Computed values

## In5GaPSb2As3 (space group Cm)
HSE06 results
remark: doubtful: it includes the strain energy of another functional's geometry
energy of mixing from In5GaPSb5 and In5GaPAs5 in the Cm structure: 12.00 meV/atom

## In5GaPSb4As (space group Cm)
PBE results
energy of mixing from In5GaPSb5 and In5GaPAs5 in the Cm structure: 5.334 meV/atom